Simulation summary

We ran DFT-PBE on a (100)-oriented surface of LiScHf₂Ge₂ (lithium scandium hafnium germanide) (P4̄m2) and found that its E_surf is 1.53 J/m^2.
We ran r2SCAN+rVV10 on ordered Mg₀.₅Zn₀.₅O (R3̄m) and found that its E_f is -2.31 eV atom⁻¹.
We ran r2SCAN+rVV10 on MgGa2GeO6 (R3) and found that its density is 5.80 g/cc and its energy of cohesion is 5.15 eV atom⁻¹.
When 3C-BN (20 µm thick, doping 2.5e15 cm⁻³) is calculated with VASP (mBJ), the V_(BR) is 7450 V, the electric field F at αe = 10⁴ cm⁻¹ is 7.57 MV/cm and the hole impact ionization threshold energy is 7.50 eV.
When LiHf₂ intermetallic (P3̄m1) is calculated with r2SCAN+rVV10, the density is 9.18 g/cc, the energy relative to competing phases is 40 meV/atom, the energy of cohesion is 4.96 eV atom⁻¹ and the N(EF) is 0.58 per eV per atom.
When Co₅Ir₃P₄ (cobalt iridium phosphide) (P4̄m2) is calculated with DFT-r2SCAN, the cell volume per atom is 12.4 Å^3/atom.
We ran r2SCAN+rVV10 on strontium dihydroxide (Pnma) and found that its density is 3.55 g/cc, its energy relative to competing phases is -55 meV/atom and its energy of cohesion is 4.48 eV atom⁻¹.
When K2LiYF6 (Fm-3m) is calculated with DFT-r2SCAN, the density is 3.25 g/cc, the energy relative to competing phases is 56 meV/atom and the energy of cohesion is 4.86 eV atom⁻¹.
We ran our DFT code (r2SCAN) on Ga-doped Ge (10^20.05 cm⁻³) grown at 700 °C (remark: an upper limit) and found that its log₁₀ of the charge carried by compensating defects in e per cm³ is 12.
When Ti₂Nb₃Ge₃ (titanium niobium germanide) (P3) is calculated with DFT-r2SCAN (remark: the magnetic order is undecided), the net spin moment is 0.00 μ_B/atom.
We ran DFT-r2SCAN on a (100)-oriented surface of beta-gallium sesquioxide and found that its E_surf is 0.67 J/m^2.
When Na4Ru(NO2)6·H2O (C2/c) is calculated with DFT-r2SCAN, the depth of the hole polaron level is 1.75 eV and the EST(h⁺) is 0.68 eV.
We ran DFT-r2SCAN on NpCu₄Si₂ (neptunium copper silicide) (Cmmm) and found that its net spin moment is 0.00 μ_B/atom.
When CuZn₂AlTe₄ (copper zinc aluminum telluride) (Pnma) is calculated with r2SCAN+rVV10, the E_f is -0.42 eV atom⁻¹.
When C-terminated 3C-SiC(111) with 1/3 ML each of F, NC and P under +3% strain is calculated with DFT-HSE06, the IE is 9.50 eV and the surface electron affinity is 7.46 eV.
When interstitial H in barium divanadate (P1̄) is calculated with the study of a defect in HSE06 (on r2SCAN's structures), the ionisation energy of the defect's deepest level with respect to the nearer band edge (HSE06) is 1.74 eV and the EC − ED of interstitial hydrogen (HSE06) is 1.74 eV.
We ran DFT-r2SCAN on V₃Ge₄Si₂ (C222) (remark: the magnetic order is undecided) and found that its maximum local moment m_max is 0.34 μB, its spontaneous magnetization is 0.09 T, its magnitude of the spin polarisation P at the Fermi energy is 28 % and its energy of the lowest non-ferromagnetic order relative to the ferromagnetic state is 4 meV per magnetic atom.
We ran DFT-r2SCAN on Si: the Si(001) surface with 1 Cl, 1 P and 4 H added, structure 3035fd and found that its relative energy (starting structure = 0) is -5.24 eV.
We ran DFT-r2SCAN on AcCuSi (actinium copper silicide) (P6₃/mmc) and found that its cell volume per atom is 23.4 Å^3/atom.
When Pb₅Zn₂F₁₄ (lead zinc fluoride) (Cmce) (element: F, temperature: 800, vacancies: 0) is calculated with PET-MAD corrected by r2SCAN, by classical dynamics, the log₁₀ F tracer diffusivity (or upper bound) in the defect-free crystal at 800 K from MD with a DFT-corrected potential is -6.18 cm²/s, the logarithm of the fluorine ion conductivity (or its upper limit) in the pristine crystal at 800 K is -0.98 log₁₀ of S/cm and the activation energy of fluorine self-diffusion in the defect-free crystal from molecular dynamics with a DFT-corrected interatomic potential is 0.71 eV.
We ran DFT-r2SCAN on K3MoO4(OH) (Cc) and found that its cell volume per atom is 17.0 Å^3/atom.
When Er₂MgNi₂ intermetallic (P4/mbm) is calculated with DFT-r2SCAN, the E_f is -0.37 eV atom⁻¹.
We ran r2SCAN+rVV10 on a (001)-oriented surface of ThCaAsI₃ (P2₁/m) and found that its E_vac − E_VBM is 5.83 eV.
When UAuBi2 (P4/nmm) is calculated with DFT-r2SCAN, the cell volume per atom is 26.8 Å^3/atom.
We ran DFT-PBEsol on sodium tetrathioarsenate (P4̄2₁c) and found that its net spin moment is 0.00 μ_B/atom.
When Li2ZnSb (Fm-3m) is calculated with DFT-r2SCAN, the cell volume per atom is 17.4 Å^3/atom.
When Pd2GaAl (P21) is calculated with DFT-r2SCAN, the density is 8.83 g/cc, the energy relative to competing phases is 1 meV/atom, the energy of cohesion is 4.45 eV atom⁻¹ and the N(EF) is 0.26 per eV per atom.
When Sr2BeBr6 (C2) is calculated with r2SCAN+U, at the ground state's structure, the estimated E_CBM − E_5d for Eu²⁺ is 1.39 eV.
When LiLu₂Os intermetallic (Fm3̄m) (no spin) is calculated with r2SCAN+rVV10, the density is 11.99 g/cc, the energy of cohesion is 5.13 eV atom⁻¹ and the N(EF) is 0.606 per eV per atom.
When the (110) surface of AgAlGeSe4 (I-4) is calculated with r2SCAN+rVV10, the E_surf is 0.58 J/m^2.
When BiPtTe (bismuth platinum telluride) (P2₁3) is calculated with DFT-r2SCAN, the E_f is -0.36 eV atom⁻¹.
When a (0001)-oriented surface of Zr₂InCBi (R3m) is calculated with PET-MAD (on structures that it relaxed, not DFT), the H₂ dissociation barrier starting from the gas-phase molecule, with energies and relaxed structures from a machine-learned interatomic potential is 0.67 eV.